Computed values

| Formula | System | Method | Remark | Result |
|---|---|---|---|---|
| amorphous InGaZnO4 (cooled at 270 K/ps) | Zn atom (neighbours O at 1.89, 1.97 and 1.99 Å; H at 1.66 Å; nearest metal Zn at 2.84 Å; 1.66 Å from the defect) at an O vacancy holding one H (charge +1; as H on metal; the missing O was bonded to 2 In and 2 Zn; nearest metals Zn at 1.8 Å, Zn at 1.8 Å, In at 2.6 Å, In at 2.7 Å and Ga at 2.8 Å) | LAK on r2SCAN geometries | such values missed their lab check; a learned potential made the glass | quadrupole coupling C_Q of ⁶⁷Zn 10.8 MHz; field-gradient asymmetry η 0.75 |
| SiO2(101) (α-cristobalite, single SiOH: 4.9 nm⁻²) | Hf atom (in C6H20HfN3O3Sn; bonded to 3 O and N, and to 2 O of the surface) of the adsorbed product of the step Hf-O-H* + Sn(NMe2)4 → Hf-O-Sn(NMe2)3* + HNMe2 (earlier: HfCl4 binds at O-H and loses Cl as HCl, then H2O replaces the grafted group's Cl with OH, releasing HCl (three times)), areal coverage of 0.61 per square nanometer | PBEsol ΔSCF on r2SCAN+rVV10 geometries | not checked against measurements; the product may have lower forms; less sure for a transition metal in a compound | core-level Hf 4f7/2 binding-energy shift (relative to Hf bonded to 4 Cl in gaseous HfCl4) -1.99 eV |